DFT results

La3Pd4Ge4 (space group Immm) | RPBE | RPBE adsorption energy of H: -0.365 eV | ΔE<sub>ads</sub>(CO) at the RPBE level: -0.90 eV | difference in adsorption energy (H minus CO) calculated with the RPBE functional: 0.53 eV
InSb-IV (space group Cmcm), (001) surface | RPBE (remark: relaxed again to a c axis 6% longer than its try's) | RPBE adsorption energy of H: 0.50 eV | ΔE<sub>ads</sub>(OH) at the RPBE level: 0.36 eV | difference in adsorption energy (H minus OH) calculated with the RPBE functional: 0.14 eV
tetragonal Mg<sub>2</sub>Ag<sub>3</sub> (space group I4/mmm), (110) slab | RPBE | RPBE adsorption energy of H: 0.14 eV
hexagonal MnPd<sub>3</sub>Ge<sub>2</sub> (space group P-62m), (10-10) slab | RPBE | RPBE adsorption energy of H: -0.34 eV
orthorhombic Fe<sub>12</sub>SiB<sub>5</sub> (space group Immm), (111) slab | RPBE | RPBE adsorption energy of H: -0.558 eV
rhombohedral Ti<sub>7</sub>Sn<sub>4</sub> (space group R-3m), (02-21) slab, slab: large | RPBE | RPBE adsorption energy of H: -1.12 eV | RPBE adsorption energy of O: -3.06 eV | hydrogen adsorption energy minus oxygen adsorption energy calculated with the RPBE functional: 1.93 eV
orthorhombic Fe<sub>3</sub>B<sub>2</sub> (space group Cmmm), (111) slab, slab: large | RPBE | RPBE adsorption energy of H: -0.54 eV | ΔE<sub>ads</sub>(CH<sub>3</sub>) at the RPBE level: 0.43 eV | difference in adsorption energy (H minus CH<sub>3</sub>) calculated with the RPBE functional: -0.98 eV
Sr2Bi2Se5 (space group P-3m1), (0001) surface | RPBE | RPBE adsorption energy of H: 1.29 eV
orthorhombic ZrNbAs (space group Pnma), (210) slab | RPBE | RPBE adsorption energy of H: -1.01 eV | RPBE adsorption energy of N: -2.02 eV | hydrogen adsorption energy minus nitrogen adsorption energy calculated with the RPBE functional: 1.011 eV
hexagonal InMo<sub>3</sub>Se<sub>3</sub> (space group P6<sub>3</sub>/m), (10-10) slab | RPBE (remark: relaxed again to a volume 13% larger than its try's) | RPBE adsorption energy of H: 0.57 eV
cubic Fe<sub>7</sub>Ni (space group Im-3m), (110) slab | RPBE | RPBE adsorption energy of H: -0.55 eV | ΔE<sub>ads</sub>(OH) at the RPBE level: -0.59 eV | difference in adsorption energy (H minus OH) calculated with the RPBE functional: 0.04 eV
rhombohedral TiWC<sub>2</sub> (space group R-3m), (10-14) slab | RPBE | RPBE adsorption energy of H: 0.09 eV | RPBE adsorption energy of N: 0.05 eV | hydrogen adsorption energy minus nitrogen adsorption energy calculated with the RPBE functional: 0.05 eV
orthorhombic TaB (space group Cmcm) | RPBE (remark: −0.89 eV on another face) | RPBE adsorption energy of H: -0.43 eV
LiPt3B (space group P-62m), (11-20) surface | RPBE | RPBE adsorption energy of H: -0.65 eV | RPBE adsorption energy of S: -1.675 eV | hydrogen adsorption energy minus sulfur adsorption energy calculated with the RPBE functional: 1.03 eV
tetragonal Cu<sub>2</sub>CdSnTe<sub>4</sub> (space group I-42m), (001) slab | RPBE (remark: relaxed again to a volume 9% larger than its try's) | RPBE adsorption energy of H: 1.02 eV | ΔE<sub>ads</sub>(OH) at the RPBE level: 1.28 eV | difference in adsorption energy (H minus OH) calculated with the RPBE functional: -0.26 eV
vasilite (Pd<sub>16</sub>S<sub>7</sub>), (111) slab | RPBE | RPBE adsorption energy of H: -0.21 eV | ΔE<sub>ads</sub>(OOH) at the RPBE level: 3.853 eV | difference in adsorption energy (H minus OOH) calculated with the RPBE functional: -4.06 eV